Calculated properties

an O vacancy near the interface of nitrided SiO2 on Si(001), 1.2 Å into the amorphous SiO2 from interface 1, total charge 0, reaction: Si-Si + H2 → Si-H + H-Si
functional: r2SCAN+rVV10 + transition-state theory with a kT/h prefactor
remark: one path at one site in one model; not checked against measurements
log10 of the forward rate constant (s⁻¹) from the ZPE-corrected barrier at 125 °C: -17.5
log10 of the forward rate constant (s⁻¹) from the ZPE-corrected barrier at 400 °C: -4.9
common logarithm of the zero-point-corrected back-reaction rate in s⁻¹ at 125 °C: -13.0
common logarithm of the zero-point-corrected back-reaction rate in s⁻¹ at 400 °C: -2.2